Computed values

- isolated Si adatom on a 1T-HfSe2 monolayer: r2SCAN+rVV10 (remark: may depend on the cell and k-mesh) distance to the closest Se atom at the transition state for the easiest surface hop 2.39 Å, adatom height at the transition state of the easiest hop, relative to the clean surface's outermost atom 1.31 Å, Bader charge in the transition state (TS) of the easiest hop 0.87 e, magnitude of the adatom's Hirshfeld magnetic moment (spin only) at the easiest hop's transition state 0.18 Bohr magnetons
- single Ti adatom supported on a WSe2 monolayer sheet: r2SCAN+rVV10 d(ad–Se), shortest, most stable site 2.55 Å, height above the topmost atom of the clean surface at the most stable adsorption site 1.69 Å, Bader charge at the lowest-energy site 0.81 e, magnitude of the adatom's Hirshfeld magnetic moment (spin only) at the lowest-energy site 2.61 Bohr magnetons
- a single C adatom on monolayer MoSe2: r2SCAN+rVV10 distance to the closest Se atom at the transition state for the easiest surface hop 1.90 Å, adatom height at the transition state of the easiest hop, relative to the clean surface's outermost atom -0.20 Å, Bader charge in the transition state (TS) of the easiest hop -0.76 e, magnitude of the adatom's Hirshfeld magnetic moment (spin only) at the easiest hop's transition state 0.00 Bohr magnetons